First-principles data

crystal, symmetry, theory, result
Au4OS, P-43m, PBEsol, lowest optical phonon at the zone centre (negative if imaginary) 33.42 cm⁻¹
ZrGeO4, I-4m2, PBEsol, lowest optical phonon at the zone centre (negative if imaginary) 153.3 cm⁻¹; mean electronic relative permittivity 4.422; long-wavelength refractive index (mean over directions) 2.103; birefringence (extraordinary less ordinary index) 0.021
delafossite CuInO2, R-3m, PW91, lowest optical phonon at the zone centre (negative if imaginary) 121.2 cm⁻¹
PdAuMg6, P4/mmm, PET-OMat-S (machine-learned potential), lowest optical phonon at the zone centre (negative if imaginary) 57.13 cm⁻¹